Computed values

reaction Mo((CH3)3CN)2(N(CH3)2)2(NH3)* → Mo((CH3)3CN)2(N(CH3)2)2(NH2)* + H* on Mo/N-terminated β-Mo2N(001) by r2SCAN+rVV10//rev-vdW-DF2 (remark: this method puts whole depositions too far uphill; the program warned about an electronic state) -> reaction energy (each species adsorbed separately) 0.06 eV
α-quartz SiO2(10-10) with 7.6 vicinal silanols per nm², etch step (*O)3Si(OH) + H2O(g) → (*O)2Si(OH)2 + *OH (H2O breaking the Si-O back bond), 1.31 nm² cell by RPBE//r2SCAN+rVV10 (remark: r2SCAN+rVV10 missed its lab check on barriers) -> activation barrier (from the adsorbed state) 2.32 eV, transition-state energy (relative to the separated reactants) 2.05 eV, reverse barrier 1.57 eV
amorphous In-Zn-O with In:Zn = 1:1, O atom (bonded to 3 In and 2 Zn; 3.99 Å from the defect) at interstitial H (charge +1; as a hydroxyl; nearest metals Zn at 2.5 Å, In at 2.6 Å, In at 2.6 Å, In at 2.7 Å and In at 3.1 Å) by HSE06 on r2SCAN geometries (remark: such values missed their lab check; a learned potential made the glass; includes a lasting rearrangement of the glass) -> quadrupole coupling C_Q of ¹⁷O 1.21 MHz
atomic H adsorbed on Al/Rh-terminated RhAl(110) precovered with 11.9 H per nm², 1.01 nm² cell by rev-vdW-DF2 (remark: this method missed its lab check on clean surfaces) -> formation energy (against H2(g)) -0.12 eV, change in adsorption energy from the clean surface (positive if weaker) 0.38 eV
cyclo[CCCHCHCH]_ad → CCHCHCHC_ad on the (100) surface of Ir by r2SCAN+rVV10//rev-vdW-DF2 (remark: the same calculation in rev-vdW-DF2 missed its lab check) -> activation barrier from the adsorbed reactant 1.04 eV
a-SiO₂/a-InGaZnO₄ stack (model 2), added F atom (bonded to 1 Si at 1.92 Å and 1 In at 2.19 Å with an angle of 100°; 1.4 Å into the amorphous SiO2 from the interface) at an O vacancy with added 2 F (charge 0; 1.8 Å into the amorphous SiO2 from the interface) in a stack by hybrid DFT (HSE06) (remark: one small model of the interface) -> intrinsic-atomic-orbital (IAO) charge of F (ground state) -0.53 e
Al-terminated NiAl(100) slab with adsorbed cyclo[C(CH₂CH₃)CH₂CH₂CH₂CH₂] by rev-vdW-DF2 (remark: this method missed its lab check) -> formation energy (against CH4(g) and H2(g)) 4.23 eV
monoclinic ZrO2 (space group P21/c), C on O's site next to Nb on Zr's site, charge -2, spin 1/2, on the O site with 4 Zr at a mean 2.21 Å, about C1 symmetry, nucleus: Zr with 7 O at 2.06 to 2.27 Å, 3.46 Å from the atom with the most spin by PBEsol on HSE06 geometries (remark: hardly checked against measurements for such a metal; the isotropic part is numerically unsure by about 3 MHz; the isotropic part lacks core polarization) -> isotropic ⁹¹Zr hyperfine coupling a -7.20 MHz
substitutional nitrogen (N_O) near the interface in an amorphous Al₂O₃-on-In₃GaZn₂O₈ stack, both layers amorphous, 0.2 Å into the amorphous Al2O3 from interface 1, at a site bonded to 3 Al, Fermi level at the VBM of amorphous In3GaZn2O8, against N2 molecules and O2 molecules by hybrid DFT (HSE06) (remark: one site in one model; not checked against measurements) -> formation energy (charge +1) 3.72 eV, formation energy (charge 0) 5.39 eV, formation energy (charge -1) 6.79 eV
a single Hf adatom on bare tetragonal W2N(001), of the β-Mo2N type by rev-vdW-DF2 (remark: the adatom is metastable, as it's lower once it enters or rearranges the surface; the surface is metastable, as it has a lower form) -> distance to the nearest N atom (at its lowest site) 2.04 Å, height above the clean surface's outermost atom (at its lowest site) 1.64 Å, Bader charge (at its lowest site) 0.87 e, magnitude of its Hirshfeld spin moment (at its lowest site) 0.00 μB
MgZnSe2 (space group P-4m2), N on Se's site, an ordered alloy, with the pure elements as reservoirs by rev-vdW-DF2 with HSE06 band edges (remark: not checked against measurements) -> formation energy with Fermi level in mid gap 1.94 eV, most stable charge with Fermi level in mid gap -1 e
zircon (ZrSiO₄), complex of a nitrogen atom occupying an oxygen lattice site and an aluminum atom occupying a silicon lattice site, charge +3, C1 symmetry, local vibrational mode: the only one, mainly a stretch of O-N by PBEsol at r2SCAN's lattice (remark: its lab check passed, but had no case like this) -> harmonic wavenumber 1766 cm-1
bare Ti(0001), C atom (in C3H7Si; bonded to 3 H and Si) of reacted SiMe3Cl (split into C3H7Si (on Ti), 2 × H (on Ti) and Cl (on Ti)), coverage 0.84 per nm² by r2SCAN ΔSCF on r2SCAN+rVV10 geometries (remark: its lab check passed, but had no case like this; other products may be lower) -> core-level C 1s binding energy (from the Fermi level, calibrated to one measured line) 284.42 eV
the gas-phase ligand exchange InCl3 + BBr3 → InBrCl2 + BBr2Cl by ωB97M-V//ωB97X-D3(BJ) (remark: not checked against measurements) -> transition-state enthalpy at 298 K (relative to the separated reactants, singlet path, step 2 of 2) -38.3 kJ/mol
(001)-oriented polar orthorhombic Hf₀.₅Zr₀.₅O₂ (space group Pca2_1) between short-circuited molybdenum-terminated MoN(0001) electrodes, single-domain ordered-alloy film of 8 cation layers, abrupt interfaces, NiAs-type MoN coherently strained to the film, cubic fluorite as the polarization reference by PBEsol with a finer k-mesh on r2SCAN+rVV10 geometries (remark: the same calculation in r2SCAN+rVV10 missed its lab check; the electrode is strained by up to 8.1%; includes any change in the interface's bonding) -> change in the electron barrier on polarization switching (pointing away from the electrode minus toward it) -0.89 eV
β-Si3N4(0001) with 6.0 NH2 and 6.0 NH per nm², reaction N-H* + Ta(NtBu)(NEt2)3 → N-Ta(NHtBu)(NEt2)3* (addition across a double bond), 1.50 nm² cell by HSE06-D3(BJ)//r2SCAN+rVV10 with a ωB97M-V cluster correction (remark: not checked against measurements) -> adsorption energy before reaction (negative if bound) -1.06 eV, reaction energy (from the separated reactants to the product) 0.29 eV
the aqueous cleavage of the Al-O bond of AlCl2(H2O)-OAl(OH)2(H2O) (a cluster model of Al2O3) by F⁻, 3 further explicit waters, etchant at 1 mol/L, a path on which the metal first binds the new group by PBE0-D3(BJ)/SMD//B3LYP-D4 (remark: this method missed its lab check; the metal has fewer neighbors than in many solids, so may react far more easily than its film; the metal may hold too few waters; ωB97M-V's barriers on metals are below measured ones; forms with a further bridge, which can be much lower, were left out) -> Gibbs energy barrier at 25 °C (largest rise from the reactants or any minimum reached first) 39.2 kJ/mol, log10 of the Eyring rate per bond in s⁻¹ (25 °C, 1 mol/L of etchant) 5.9
SiH₃Cl* → SiH₂Cl* + H* on Br-precovered, Si-terminated tetragonal MoSi₂(112) (6.5 Br/nm²), supercell area of 1.24 nm² by rev-vdW-DF2 (remark: the layer has a lower arrangement that the search missed; the barrier may be too high, as the path starts above the reactants' lowest state; the surface itself rearranges; the layer rearranges into a higher form than its reference, and a lower one may exist) -> Si-H distance in the transition state (breaking bond) 1.73 Å, magnitude of the transition state's imaginary frequency (rigid slab) 70 cm-1, net Bader charge on the adsorbate in the transition state -0.22 e, zero-point correction to the forward barrier -0.04 eV
TaC (space group Fm-3m), Br trapped at a vacancy of C, Br next to 6 Ta and 12 C by DFT (r2SCAN) -> Bader charge of Br -0.77 e, Bader volume of Br 16.8 Å³
GeO₂ in the amorphous state, reaction Ge-O + CH3OH → Ge-OCH3 + H-O of one molecule with one Ge-O bond, site selected for a low-lying product state, Ge–O distance 1.77 Å, first shell of 4 O for the attacked Ge and 2 Ge for the leaving O, Ge–O–Ge = 111° by transition-state theory on r2SCAN+rVV10 (remark: not checked against measurements; a learned potential made the glass; other bonds change too; the attacked bond doesn't fully break; no tunnelling or back reaction) -> log10 of the prefactor in s⁻¹ (including the zero-point term, 900 °C) 13.3
Sn interstitial in a-SiBCN with 8% H, EF = E_CBM − Eg/2 by PBEsol on r2SCAN geometries (remark: not checked against measurements; the glass is a bond-switching model; no lower charge was tried; the guest binds to a flaw of the glass in some cells; this method may prefer other sites) -> most stable charge state 0.00 e
tetragonal TiSrO₃ (space group I4/mcm), palladium atom occupying a titanium lattice site, charge -1, spin 1/2, about C1 symmetry, nucleus: Ti with 6 O at 1.80 to 2.06 Å, 3.91 Å from the atom with the most spin by hybrid DFT (HSE06) (remark: hardly checked against measurements for such a metal; some of the distortion may be the host's own) -> isotropic ⁴⁷Ti hyperfine coupling a -9.79 MHz, axial ⁴⁷Ti hyperfine coupling b (A∥ = a + 2b) -1.53 MHz
alpha-Al₂O₃, complex of a silicon atom occupying an aluminum lattice site and a carbon atom occupying an oxygen lattice site, charge +1, spin 1, about C1 symmetry, nucleus: O with 4 Al at 1.85 to 2.03 Å, 2.58 Å from the atom with the most spin by hybrid DFT (HSE06) -> isotropic ¹⁷O hyperfine coupling a -18.0 MHz, axial ¹⁷O hyperfine coupling b (A∥ = a + 2b) -5.82 MHz, quadrupole coupling eQVzz/h of ¹⁷O 2.58 MHz, field-gradient asymmetry η 0.29, net spin on the atom (in its Voronoi cell) 0.070 electrons, net s spin on the atom (in its PAW sphere) 0.005 electrons
clean Si(100)-p(2×2) (buckled dimers) + 13.5 F/nm², one impact of a neutral 50 eV Ar atom, polar angle 0°, aim offset 0.1 Å from the middle of the largest open gap between the top atoms, incoming line 1.44 Å from F (0.5 Å below top) and 0.89 Å from Si (3.5 Å below top), 0 K substrate, at the moment the projectile feels the largest force by RPBE on r2SCAN geometries (remark: not checked against measurements; one trajectory, not a mean) -> potential energy (relative to the slab at rest and the projectile far away) 24.43 eV